Task: estimate the MACE-MPA-0 (machine-learned potential) result for AlZr<sub>4</sub> (I4/m, #87).
Answer: lowest zone-center optical phonon frequency (negative if imaginary) 59.68 cm⁻¹

Task: estimate the PBEsol result for a neutral scandium antisite on the hafnium site in PdPtHfSc (F-43m, #216) (32-atom cell, from the pure elements) (remark: doubtful).
Answer: E<sub>f</sub> -0.63 eV

Q: What does PBEsol give for gadolinium incorporated on the indium sublattice in CdIn<sub>2</sub>O<sub>4</sub> (cadmium indate) (I4<sub>1</sub>/amd, #141) (1 in 8)?
A: The net spin magnetic moment per cell is 7 Bohr magnetons and the largest local magnetic moment (spin contribution) is 6.836 Bohr magnetons.

Q: What does PET-MAD-S 1.6 (machine-learned potential) give for In<sub>2</sub>Rh<sub>3</sub>Mg (P4/mmm, #123)?
A: The arithmetic mean of the Voigt and Reuss shear moduli is 75.02 GPa, the isotropic Young's modulus in the Voigt–Reuss–Hill (VRH) scheme is 189.5 GPa, the elastic stiffness constant C<sub>11</sub> is 217.7 GPa, the elastic stiffness constant C<sub>12</sub> is 96.00 GPa, the elastic stiffness constant C<sub>13</sub> is 87.97 GPa and the elastic stiffness constant C<sub>33</sub> is 219.5 GPa.

Q: What does HSE06+D3 give for TaScS<sub>4</sub> (P2/m, #10)?
A: The calculated E<sub>gap</sub> is 0.74 eV.

Task: estimate the PBEsol result for the (100) surface of KCO2H (Cmcm) (11.7 Å film).
Answer: calculated E<sub>gap</sub> 4.20 eV

Task: estimate the r²SCAN result for VNb<sub>3</sub>B<sub>4</sub> (Cm, #8).
Answer: theoretical density 7.124 g/cm^3, avg. NN distance r<sub>NN</sub> 2.104 Å, a 6.486 Å, b-axis lattice constant 6.233 Å, unit-cell edge length c 4.595 Å and angle between the a and c axes of the conventional cell 110.7 deg

Task: estimate the mTASK result for ordered Al<sub>0.5</sub>Ga<sub>0.5</sub>P<sub>0.25</sub>As<sub>0.5</sub>Sb<sub>0.25</sub> (P1, #1).
Answer: hole effective mass (harmonic mean over directions) 0.238 m_e

Experimentally, undoped ZnSnO3 (R3c) has a band gap of 3.4 eV.
Task: estimate the HSE06 result for Na substituting for Sn in LiNbO3-type ZnSnO3 (R3c) (25% Na).
Answer: calculated largest energy gap near the Fermi level 1.748 eV, calculated gap between the highest occupied and lowest unoccupied levels 0.000 eV, net spin magnetic moment per cell 3 Bohr magnetons and largest local magnetic moment (spin contribution) 0.465 Bohr magnetons

Task: estimate the r²SCAN result for Cl substituting for F (site 3 of 3) in Mg2AgF5 (Cmcm) (1 in 30).
Answer: substitution energy 2.55 eV

Task: estimate the vdW-DF-cx result for bismuth incorporated on the tellurium sublattice (site 2 of 3) in ordered TiS<sub>0.5</sub>Te<sub>1.5</sub> (Pm, #6) (1 in 12) (remark: doubtful: it includes the strain energy of another functional's geometry).
Answer: substitution energy 1.28 eV

Q: What does r²SCAN+rVV10+SOC give for the (11-20) surface of Pb2STe (R3m) (6.4 Å film)?
A: The E<sub>vac</sub> − E<sub>CBM</sub> is 3.70 eV.

Q: What does r²SCAN+SOC give for zirconium incorporated on the platinum sublattice in Cu<sub>3</sub>Pt (Pm-3m, #221) (1 in 8) (remark: doubtful: it includes the strain energy of another functional's geometry)?
A: The substitution energy is 0.63 eV.

Task: estimate the r²SCAN result for W<sub>3</sub>HfN<sub>2</sub> (P4mm, #99).
Answer: average DOS within approximately ±0.4 eV of the Fermi level 0.294 states/eV per atom

Q: What does rMS-RPBEl give for a neutral boron vacancy (site 3 of 3) in FeHfB<sub>4</sub> (Cmmm, #65) (24-atom cell, from the pure elements) (remark: doubtful: it includes the strain energy of another functional's geometry)?
A: The E<sub>f</sub> is 2.11 eV.

Task: estimate the HSE03 result for the (010) surface of NbMo5 (C2/m) (8.9 Å film).
Answer: calculated E<sub>gap</sub> 0.00 eV

Q: What does HSE06 give for Co6Cu (C2/m)?
A: The total magnetic moment per atom is 1.63 Bohr magnetons per atom.

Q: What does HSE06 give for the NiZrGe (100) surface (Pnma, #62) (9.8 Å film) (remark: doubtful: it includes the strain energy of another functional's geometry)?
A: The surface formation energy is 2.40 J m⁻².

Task: estimate the PBEsol result for the (001) surface of NiCu6 (C2/m) (7.5 Å film).
Answer: electron work function 4.64 eV

Q: What does BEEF-vdW give for a (11-20) thin film of AlAg<sub>2</sub>Ba (about 11 Å thick (on the ordered crystal's own axes))?
A: The electron work function is 3.48 eV.

Task: estimate the PBEsol result for the perovskite VGdO<sub>3</sub> (100) surface (5.6 Å film) (remark: not the ground state).
Answer: surface formation energy 1.38 J m⁻²

Task: estimate the HSE06 result for AgCu<sub>3</sub>O<sub>4</sub> (Fmmm, #69).
Answer: atomic volume 11.9 A^3/atom

Q: What does HSE06 give for lutetium incorporated on the tungsten sublattice in Rh<sub>3</sub>W (P6<sub>3</sub>/mmc, #194) (1 in 6)?
A: The average DOS within approximately ±0.4 eV of the Fermi level is 0.515 states/eV per atom.

Q: What does HISS+SOC give for the AgScSe<sub>2</sub> (100) surface (P2<sub>1</sub>2<sub>1</sub>2<sub>1</sub>, #19) (4.0 Å film)?
A: The calculated E<sub>gap</sub> is 3.07 eV.